Calculated properties

EuC2 (space group I4/mmm), (100) surface, 7.6 Å film by MACE-MPA-0 (machine-learned potential) → surface energy per unit area 1.17 J m-2
orthorhombic calcium metagermanate perovskite, (001) facet, 5.3 Å film by LDA (remark: doubtful: it includes the strain energy of another functional's geometry) → surface energy per unit area 1.23 J m-2
trigonal Sc2Zr3N4 (space group P-3m1), (10-10) facet, 5.6 Å film by HSE06 (remark: doubtful: it includes the strain energy of another functional's geometry) → surface energy per unit area 2.57 J m-2
tetragonal Ru4Pt3 (space group I4/mmm), (110) facet, 9.5 Å film by HSE06 (remark: doubtful: it includes the strain energy of another functional's geometry) → surface energy per unit area 2.94 J m-2
orthorhombic Ag3InSn2 (space group Cmcm), (010) facet, 8.5 Å film by PBEsol → surface energy per unit area 0.84 J m-2
trigonal InAl2PSb2 (space group P3m1), (11-20) facet, 4.3 Å film by LDA → surface energy per unit area 0.51 J m-2
rhombohedral Ni3Se2 (space group R32), (0001) surface, 19.0 Å film by LDA (remark: doubtful: it includes the strain energy of another functional's geometry) → surface energy per unit area 1.63 J m-2
rhombohedral CsLaTe2 (space group R-3m), (11-20) facet, 4.7 Å film by HSE06 → surface energy per unit area 0.30 J m-2
tetragonal CaLa4N4 (space group I4/m), (101) facet, 8.9 Å film by r2SCAN+SOC (remark: doubtful: it includes the strain energy of another functional's geometry) → surface energy per unit area 0.67 J m-2
orthorhombic potassium aurate (KAuO2) (space group Cmcm), (100) facet, 4.3 Å film by PBEsol → surface energy per unit area 0.17 J m-2
Pt4Cu (space group R-3m), (10-11) surface, 4.7 Å film by r²SCAN (remark: doubtful: the cells may differ in a second way, such as a distortion that only some of them made, so their differences needn't come from the stated change) → surface energy per unit area 1.90 J m-2
trigonal HfTi3Bi2P2 (space group P3m1), (11-20) facet, 3.7 Å film by MACE-MPA-0 (machine-learned potential) → surface energy per unit area 1.02 J m-2
tetragonal Ga3Al2N2P3 (space group I-4m2), (100) facet, 3.6 Å film by HSE06 (remark: doubtful: it includes the strain energy of another functional's geometry) → surface energy per unit area 0.62 J m-2
monoclinic Sr2GeNAs (space group P21/m), (010) facet, 5.9 Å film by PET-MAD-S 1.6 (machine-learned potential) → surface energy per unit area 0.57 J m-2
rhombohedral CsBiSTe (space group R3m), (11-20) facet, 6.5 Å film by r2SCAN+D4 → surface energy per unit area 0.35 J m-2
SrPdZnGa2 (space group I-4m2), (100) surface, 8.7 Å film by r²SCAN → surface energy per unit area 0.96 J m-2
tetragonal Zr2TiGa2 (space group P4/mbm), (100) facet, 3.5 Å film by BEEF-vdW (remark: doubtful: it includes the strain energy of another functional's geometry) → surface energy per unit area 2.03 J m-2
orthorhombic HfMoO4 (space group Cmmm), (100) facet, 6.7 Å film by PET-OMat-S (machine-learned potential) → surface energy per unit area 0.96 J m-2
MnNbO4 (space group I-4m2), (100) surface, 3.9 Å film by PBEsol → surface energy per unit area 0.47 J m-2
hexagonal RbAuTe (space group P63/mmc), (11-20) facet, 9.4 Å film by PBEsol → surface energy per unit area 0.26 J m-2
tetragonal Nb5Cu (space group P4/mmm), (101) facet, 12.4 Å film by HSE06 (remark: doubtful: it includes the strain energy of another functional's geometry) → surface energy per unit area 2.47 J m-2
orthorhombic ZrPt4Pd (space group Cmcm), (010) facet, 17.8 Å film by r²SCAN → surface energy per unit area 2.33 J m-2
monoclinic Sr2IrGa2 (space group C2/m), (010) facet, 6.5 Å film by HISS (remark: doubtful: it includes the strain energy of another functional's geometry) → surface energy per unit area 0.79 J m-2
Co2Pt3Cu (space group P4/mmm), (101) surface, 5.2 Å film by HSE06 (remark: doubtful: it includes the strain energy of another functional's geometry) → surface energy per unit area 1.86 J m-2